Simulation summary

crystal	system	theory	remark	initial-state Bader charge of O (no core hole) [e]	Bader charge of O with the core hole (hole charge included) [e]	initial-state ΔBE(O 1s) range across like atoms (max − min) [eV]
amorphous HfO2 with 6.7 OH per nm²	surface O atom (bonded to H and Hf, and to Hf of the adsorbate; accepting an H bond from O, donating an H bond to O; 2.5 Å below the adsorbate-free surface's top heavy atom; one of 2 alike) beside the adsorbed product of the step O-H* + O-Hf(NMe2)3* → (O)2Hf(NMe2)2* + HNMe2 (earlier: Hf(NMe2)4 binds at O-H and loses NMe2 as HNMe2), coverage 0.84 per nm²	r2SCAN on r2SCAN+rVV10 geometries	one small patch, and a learned potential made the glass; the product may have lower forms	-1.32	-0.84	0.06